Computed values

According to HSE06@PBE, a 2D slab of SnBeS<sub>2</sub> (Cm, #8) (3-layer stack) has a calculated band gap of 2.07 eV.
At the r2SCAN level, a (11-20)-oriented surface of TaMoN<sub>2</sub> (P3m1, #156) (7.7 Å thin film) shows a calculated band gap of 0.00 eV.